Calculated properties

| crystal | space group | case | method | result |
|---|---|---|---|---|
| BaMgPb | Pnma | - | r2SCAN | crystal density 6.109 g cm⁻³; average nearest-neighbor distance 3.239 Å; cell parameter a 8.639 Å; b lattice parameter 5.138 Å; c-axis lattice parameter 9.035 Å; mean interatomic distance between magnesium and its 4 nearest neighbouring atoms 3.103 Å |
| TiNiPt₂Ga₂ | Amm2 | - | SOGGA | N(E) within ~0.4 eV of EF 0.664 states/eV per atom |
| TiSnO4 | Pca21 | 2 + 2 superlattice | r2SCAN | cell volume per atom 11.1 Å^3/atom |
| CoIr₂Si₂ | P3̄m1 | - | r2SCAN | N(E) within ~0.4 eV of EF 0.251 states/eV per atom |